* BaNb2As2 [I4/mmm, tetragonal]: r2SCAN average QTAIM charge of Ba 1.33 e, average QTAIM charge of Nb 0.77 e, average QTAIM charge of As -1.43 e
* La2Ta2O5Se2 [I4/mmm, tetragonal]: r2SCAN average QTAIM charge of La 1.91 e, average QTAIM charge of Ta 2.58 e, average QTAIM charge of O -1.30 e, average QTAIM charge of Se -1.24 e
* Fe2Ni3Ir [P21/m]: r2SCAN average QTAIM charge of Fe 0.57 e, average QTAIM charge of Ni -0.08 e, average QTAIM charge of Ir -0.88 e
* In3Ga8Al3 [Immm]: r2SCAN average QTAIM charge of In 0.24 e, average QTAIM charge of Ga -0.30 e, average QTAIM charge of Al 0.56 e
* SrTcO3 [Pm-3m, cubic]: r2SCAN average QTAIM charge of Sr 1.64 e, average QTAIM charge of Tc 2.11 e, average QTAIM charge of O -1.25 e
* Pd3AuSn2 [Pmc2_1, orthorhombic]: r2SCAN average QTAIM charge of Pd -0.37 e, average QTAIM charge of Au -0.42 e, average QTAIM charge of Sn 0.77 e
* MgPd9Cu2 [P4/mmm, tetragonal]: r2SCAN average QTAIM charge of Mg 1.62 e, average QTAIM charge of Pd -0.25 e, average QTAIM charge of Cu 0.31 e
* Li2PaPuSe4 [P2/m, monoclinic]: r2SCAN average QTAIM charge of Li 0.91 e, average QTAIM charge of Pa 1.96 e, average QTAIM charge of Pu 1.58 e, average QTAIM charge of Se -1.34 e
* Ba2Pd6Sb [C2/m, monoclinic]: r2SCAN average QTAIM charge of Ba 1.23 e, average QTAIM charge of Pd -0.43 e, average QTAIM charge of Sb 0.13 e
* Nd4Re2O11 [P4_2/n, tetragonal]: r2SCAN average QTAIM charge of Nd 2.24 e, average QTAIM charge of Re 2.41 e, average QTAIM charge of O -1.25 e
* CoGa2IrO8 [Cmmm, orthorhombic]: r2SCAN+U average QTAIM charge of Co 1.72 e, average QTAIM charge of Ga 2.04 e, average QTAIM charge of Ir 2.26 e, average QTAIM charge of O -1.01 e
* Lu2Mo2C3 [C2/m, monoclinic]: r2SCAN average QTAIM charge of Lu 1.69 e, average QTAIM charge of Mo 0.90 e, average QTAIM charge of C -1.73 e
* Ag3Au12In [P-6m2]: r2SCAN average QTAIM charge of Ag 0.29 e, average QTAIM charge of Au -0.15 e, average QTAIM charge of In 0.94 e
* La2Ni3Al5 [Cmc2_1, orthorhombic]: r2SCAN average QTAIM charge of La 1.21 e, average QTAIM charge of Ni -2.16 e, average QTAIM charge of Al 0.81 e
* Mg6Au5As [Immm]: r2SCAN average QTAIM charge of Mg 1.62 e, average QTAIM charge of Au -1.62 e, average QTAIM charge of As -1.63 e
* Zr4RhCu [Cmmm]: r2SCAN average QTAIM charge of Rh -1.91 e, average QTAIM charge of Cu -1.07 e
* Cs2Ag2CdCl6 [R-3m, rhombohedral]: r2SCAN+rVV10 average QTAIM charge of Cs 0.89 e, average QTAIM charge of Ag 0.52 e, average QTAIM charge of Cd 1.22 e, average QTAIM charge of Cl -0.67 e
* Sc2AlN [P63/mmc]: r2SCAN average QTAIM charge of Sc 1.59 e, average QTAIM charge of Al -1.19 e, average QTAIM charge of N -1.98 e
* CdSe [P6_3mc, hexagonal]: r2SCAN+rVV10 average QTAIM charge of Cd 0.81 e, average QTAIM charge of Se -0.81 e
* AgF [P-6m2]: r2SCAN average QTAIM charge of Ag 0.73 e, average QTAIM charge of F -0.73 e
* Ti2NbC [C2/m, monoclinic]: r2SCAN average QTAIM charge of Ti 1.36 e, average QTAIM charge of Nb -0.68 e, average QTAIM charge of C -2.04 e
* Ti6Co7Ga16 [I4/mmm, tetragonal]: r2SCAN average QTAIM charge of Ti 1.26 e, average QTAIM charge of Co -0.65 e, average QTAIM charge of Ga -0.19 e
* Pa3PuN7 [Cmcm, orthorhombic]: r2SCAN average QTAIM charge of Pa 2.63 e, average QTAIM charge of Pu 2.22 e, average QTAIM charge of N -1.44 e
* NiPd2Cu6 [C2/m, monoclinic]: r2SCAN average QTAIM charge of Ni 0.12 e, average QTAIM charge of Pd -0.37 e, average QTAIM charge of Cu 0.10 e